We ran r2SCAN+D4 on Sb4Se3Te2S (space group Cm) (remark: doubtful: it includes the strain energy of another functional's geometry) and found that its enthalpy of mixing ΔH_mix from the P-1 end members Sb4Se3Te3 and Sb4Se3S3 is 10.24 meV per atom.